Calculated properties

r²SCANh predicts that double perovskite strontium yttrium niobate (remark: without LO-TO splitting) has a highest Γ-point phonon frequency of 795 cm⁻¹.
r²SCAN gives Sc3Ni2Zn9(001) [Immm] (spin-restricted) an E_vac − E_F of 3.58 eV.
r²SCAN gives Mn7ZnN2 [P4/mmm] an average volume per atom of 12.1 Å^3/atom.
HSE gives Na3BiO4 [P2/c] a κ_L along the highest-κ_L direction (BTE, HSE06, 300 K) of 3.01 W/m-K.
r²SCAN0 predicts that ScMoO4 [P2/c] has a calculated smallest valence-to-conduction band separation at the same k-point of 2.91 eV, a density of 5.14 g cm⁻³ and an E_compound − E_competing phases of 18 meV/atom.
r²SCAN gives CuZn3InS5 [C222_1] (temperature: 300) a lattice thermal conductivity along the most conductive direction at room temperature (BTE, r2SCAN) of 13.08 W/m-K, an isotope-pure κ_ph at room temperature, averaged over directions (BTE, r2SCAN) of 12.19 W/m-K, a four-phonon scattering fraction for heat-carrying modes at room temperature from the Boltzmann transport equation with r2SCAN of 15.2 %, a cutoff MFP giving half of the total lattice thermal conductivity at room temperature by the BTE with the r2SCAN meta-GGA of 250.5 nm, a lattice contribution to the thermal conductivity along a at room temperature (Boltzmann transport, r2SCAN functional) of 12.17 W/m-K and a b-axis lattice thermal conductivity at room temperature from the Boltzmann transport equation with r2SCAN of 10.77 W/m-K.
AMSET (on r²SCAN's bands) predicts that TlBiP2Se6 [P21/c] (wavelength: 355, thickness: 2000, diameter: 50, bias: 3, gap: HSE06, bands: semilocal) has an electron drift mobility in the photodiode of 4.1 cm²/Vs and a hole mobility in the photodiode of 7.5 cm²/Vs.
full matrix elements in PBEsol, on HSE06's bands predicts that BaCdS2 [Pnma] has a full-matrix-element electron mobility of 55 cm²/Vs.
HSE gives LiGeSbTe3 [Imm2] a calculated bandgap of 0.00 eV.
r²SCAN predicts that Sc2ZrN3 [P-3m1] has a G of 174 GPa and a Young's modulus of 416 GPa.
r²SCAN+rVV10 predicts that Cs2LiNbS4 [Fddd] has a total magnetic moment per atom of 0.00 μB/atom.
Meep, on r²SCAN predicts that Fe2CoAl [Immm] has a wire-grid polarizer extinction ratio at 365 nm of 26.9 dB and a transmittance of the wire-grid polariser at a wavelength of 365 nm of 66 %.